formula & space group & case & functional & remark & result \\
\hline
monoclinic ordered Sn$_{0.75}$Ge$_{0.25}$Se & P2$_1$ & without spin polarization & r²SCAN+rVV10 & - & formation energy -0.41 eV atom⁻¹ \\
tetragonal CuCd$_2$GaS$_4$ & I$\bar{4}$2m & Cd-site In & a hydrogen-like model (on r²SCAN's band mass) & a hydrogen-like estimate & E$_C$ − E$_D$ of the dopant 0.02 eV; energy separation between the deepest defect level and the nearest band edge 0.02 eV \\
orthorhombic Cd$_2$BeO$_3$ & Cmc2$_1$ & - & QSGW with the vertex & - & vertex-corrected QSGW band gap 3.23 eV; smallest direct gap in vertex-corrected quasiparticle self-consistent GW 3.51 eV \\
tetragonal Ca$_4$AuSb$_2$ & I$\bar{4}$2d & - & r²SCAN & - & B$_0$ 40 GPa \\
cubic yttrium sesquioxide & Ia$\bar{3}$ & - & r²SCAN+U ΔSCF, scaled to measurement & - & estimated energy of the first Ce³⁺ 4f–5d absorption band 2.46 eV \\
Au2SiSe3 & Cc & (100) surface & PBEsol & - & γ$_{surf}$ 0.22 J m⁻² \\
monoclinic lead pyroarsenate(010) surface & C2/m & - & r²SCAN & - & ionization potential 5.93 eV \\
monoclinic TlTa$_2$S$_4$(12$\bar{2}$) surface & P2$_1$/m & - & r²SCAN & perhaps lowered by a distortion & γ$_{surf}$ 0.28 J m⁻² \\
RbAgHfTe2S & P21/m & - & r²SCAN & - & cell volume per atom 29.4 Å^3/atom \\
tetragonal Mg$_5$Rh$_2$Pt$_4$Tl & P4/mmm & - & PBEsol & - & calculated band gap E$_g$ 0.00 eV \\
orthorhombic LaBiAl$_2$O$_6$ & Cmc2$_1$ & - & DD-RSH-CAM with spin-orbit coupling & - & calculated band gap E$_g$ 4.67 eV \\
Ca3SnO & P63/mmc & - & HSE06 & - & calculated minimum direct band gap 0.80 eV; density ρ 3.70 g/cm3 \\